Calculated properties

K2GeSe2S in No. 2 was studied in r2SCAN+rVV10, where its Ge–S nearest-neighbor distance equals 2.29 Å, its Ge–Se nearest-neighbor distance equals 2.30 Å and its K–Se nearest-neighbor distance equals 3.25 Å. Within r2SCAN meta-GGA, HgGaPaO5 in C2/c is found to have an energy above hull (E_hull) of 92 meV/atom, an E_coh of 5.33 eV/atom, a theoretical density of 7.16 g/cc and a ΔE_f with SOC of -2.358 eV/atom.